DFT results

According to rev-vdW-DF2, the band of the antisymmetric deformation of CH3 bonded to O (4 modes per cell) at the reacting site after the step O-Hf(OMe)3* → O-HfH(OMe)2* + H2C=O (earlier: Hf(OMe)4 monomer binds at O-H and loses OMe as MeOH) on (101)-oriented alpha-cristobalite SiO₂ with 4.9 Q3 Si-OH surface sites per nm² (1.6 nm² cell) (remark: not checked against measurements; the product may have lower forms) has an IR intensity per cell with the field normal to the surface of 9.5 km/mol.